Calculated properties

| Crystal | Symmetry | Case | Method | Remark | Result |
|---|---|---|---|---|---|
| Ba3MgO | Pm-3m | Zn substituting for Mg, 1 in 8 | PET-OMAD-S (machine-learned potential) | - | substitution energy E$_{sub}$ 0.1 eV |
| Ti$_{4}$AlSnC$_{2}$ | No. 187 | neutral antisite titanium on the tin sublattice, supercell size: 32 atoms, reference: pure elements | OFR2 | doubtful: it includes the strain energy of another functional's geometry | energy of formation 1.1 eV |
| Ga$_{6}$TeSe$_{5}$ | No. 156 | neutral vacant gallium site (site 5 of 6), supercell size: 36 atoms, reference: pure elements | rVV10 | - | energy of formation 2.3 eV |
| Cd$_{5}$HgSeTe$_{5}$ | No. 156 | mercury-site gallium, on 1 of 4 sublattice sites | DFT (PBEsol) | - | substitution energy E$_{sub}$ 0.2 eV |
| (100)-oriented α-sodium monouranate surface | - | film 5.7 angstroms in thickness | r2SCAN meta-GGA | - | ionization potential 5.7 eV |
| Cs2ThBr6 | Fm-3m | - | DFT (PBEsol) | - | average volume per atom 38 Å³/atom |
| scheelite-type CaMoO4 | I41/a | H substituting for O, 1 in 16 | DFT (PBEsol) | - | total spin moment m$_{s}$ of the cell 1 μB |
| (110)-oriented SrCaAuAl surface | No. 38 | film 6.2 angstroms in thickness | HSE06 hybrid DFT | - | calculated band gap E$_{g}$ 0.0 eV |
| (10-10)-oriented AlSiO$_{3}$ surface | No. 162 | film 4.1 angstroms in thickness | SevenNet-l3i5 (machine-learned potential) | - | E$_{surf}$ 1.2 J/m² |
| KScSeTe | No. 160 | neutral vacant tellurium site, supercell size: 28 atoms, reference: pure elements | DFT (PBEsol) | doubtful | energy of formation 3.2 eV |
| GaAl6NP6 | Cm | Hg substituting for Al (site 2 of 6), 1 in 18 | PBEsol+D3(BJ) | doubtful: it includes the strain energy of another functional's geometry | substitution energy E$_{sub}$ 2.3 eV |
| Bi$_{2}$Sb$_{4}$Te$_{9}$ | No. 156 | antimony-site tin (site 2 of 4), on 1 of 12 sublattice sites | HSE06+D3(BJ) | doubtful: it includes the strain energy of another functional's geometry | substitution energy E$_{sub}$ -0.2 eV |
| (110)-oriented Ca$_{3}$In$_{3}$Sn$_{2}$ surface | No. 63 | film 8.7 angstroms in thickness | DFT (PBEsol) | - | DOS within ~0.2 eV of E$_{F}$ 0.613 states/eV per atom |
| MgLaPdSi$_{2}$ | No. 119 | silicon-site arsenic, on 1 of 10 sublattice sites | r²SCAN+SOC | doubtful: it includes the strain energy of another functional's geometry | substitution energy E$_{sub}$ -0.7 eV |
| MgLuScB$_{6}$ | No. 187 | - | r²SCAN+SOC | - | average volume per atom 10 Å³/atom |
| HgZnSeTe | No. 31 | - | MACE-MPA-0 (machine-learned potential) | - | average volume per atom 30 Å³/atom |
| YPt$_{2}$Si | No. 62 | - | HSE06 hybrid DFT | doubtful: it includes the strain energy of another functional's geometry | E$_{f}$ -1.3 eV atom⁻¹ |
| Co$_{8}$Fe$_{4}$Si$_{3}$Ge | No. 123 | - | DFT (PBEsol) | doubtful: the cells may differ in a second way, such as a distortion that only some of them made, so their differences needn't come from the stated change | E$_{f}$ -0.3 eV atom⁻¹ |
| (100)-oriented Al$_{3}$AsSb$_{2}$ surface | No. 119 | film 6.4 angstroms in thickness | HISS | - | calculated minimum direct band gap 1.088 eV |
| (110)-oriented TiTaIr$_{2}$ surface | No. 123 | film 6.1 angstroms in thickness | r2SCAN meta-GGA | - | DOS within ~0.2 eV of E$_{F}$ 0.809 states/eV per atom |
| BeSb$_{2}$ | No. 15 | antimony-site arsenic (site 2 of 5), on 1 of 32 sublattice sites | HSE06 hybrid DFT | - | substitution energy E$_{sub}$ -0.2 eV |
| MgBeSi$_{2}$As$_{2}$P$_{2}$ | No. 5 | - | r2SCAN meta-GGA | - | D$_{calc}$ 3.144 g/cm3; average nearest-neighbor distance 2.295 Å; lattice parameter a 7.691 Å; unit cell dimension b 10.64 Å; length of lattice vector c 5.440 Å; β (conventional cell) 134.4 ° |
| VCdI$_{4}$ | No. 12 | ultrathin sheet, 1L | rVV10 | - | EA 4.5 eV |
| ordered ZnS$_{0.2}$Te$_{0.8}$ | No. 8 | - | SCAN+rVV10 | - | calculated largest gap near E$_{F}$ 1.274 eV; calculated electronic gap between occupied and empty levels 1.274 eV |
| (110)-oriented PbSn$_{2}$S$_{2}$Se surface | No. 36 | film 11.3 angstroms in thickness | HISS | doubtful: it includes the strain energy of another functional's geometry | E$_{surf}$ 0.0 J/m² |
| (100)-oriented H$_{2}$InPO$_{5}$ surface | No. 2 | film 10.4 angstroms in thickness | HSE06 hybrid DFT | - | calculated band gap E$_{g}$ 3.5 eV |
| Ga2Al5BAs8 | Fmm2 | neutral Al-on-As antisite (site 1 of 4), 32-atom cell | r2SCAN meta-GGA | - | mean outward NN displacement Δr around the defect 0.059 Å; max. displacement of host atoms 0.095 Å |
| (11-20)-oriented Rh$_{2}$Co$_{3}$Ni surface | No. 156 | film 3.9 angstroms in thickness | DFT (PBEsol) | - | average nearest-neighbor distance 2.340 Å; film thickness (nucleus to nucleus) 2.556 Å; smallest interatomic separation 2.214 Å |
| ZrTaAlC | No. 186 | - | SevenNet-l3i5 (machine-learned potential) | - | Voigt–Reuss–Hill shear modulus 70.06 GPa; Young's modulus (Voigt–Reuss–Hill average) 180.8 GPa; elastic stiffness constant C$_{11}$ 234.7 GPa; elastic stiffness constant C$_{12}$ 101.4 GPa; elastic stiffness constant C$_{13}$ 99.87 GPa; elastic stiffness constant C$_{33}$ 223.9 GPa |
| Mg$_{2}$HfZn$_{3}$ | - | (101)-oriented film, roughly 12 Å in thickness, corresponding to a {310} face of the cubic parent | optB88-vdW | - | calculated band gap E$_{g}$ 0.0 eV |
| Al2S2ClBr | Cm | Se substituting for S (site 2 of 2), 1 in 12 | r²SCAN+D3(BJ) | - | calculated largest gap near E$_{F}$ 3.829 eV; calculated electronic gap between occupied and empty levels 3.829 eV |
| (110)-oriented NbRu$_{2}$Fe surface | No. 123 | film 4.4 angstroms in thickness | DFT-LDA | - | net magnetization 0.8 Bohr magnetons per atom |